r2SCAN+rVV10 predicts that gaseous AlF2(CH3) has a dimerisation energy per dimer, negative if bound of -2.16 eV. HSE06-D3(BJ)//r2SCAN+rVV10 gives gaseous In(C2H5)3 (remark: only r2SCAN+rVV10 has a lab check's verdict) a dimerisation energy per dimer, negative if bound of -0.47 eV. HSE06-D3(BJ)//r2SCAN+rVV10 gives gaseous GaH2F (remark: only r2SCAN+rVV10 has a lab check's verdict) a dimerisation energy per dimer, negative if bound of -1.66 eV.